Simulation summary

crystal	symmetry	case	functional	remark	result
Sc-terminated ScSi(010) with one Si atom 2.1 Å below the surface replaced by Ge	-	cell axes ordered c < a < b	RPBE on rescaled rev-vdW-DF2 geometries	the same calculation in rev-vdW-DF2 missed its lab check on pure metals; run without spin, though it may be magnetic; reference state: run without spin, though it may be magnetic	segregation energy (from the like site 5.4 Å deep, negative if this site is favored) -0.01 eV
GaAs	F-43m	substitutional O solute on the As site at a coherent (111) twin boundary, rotational twin, charge state +1	PBEsol on rescaled r2SCAN geometries (VASP)	not checked against measurements; uncertain by about 0.005 eV from the potential step across the fault	segregation energy (on the site nearest the fault plane, negative if bound, from the side of the polar fault on which the guest's energy is lower) -0.057 eV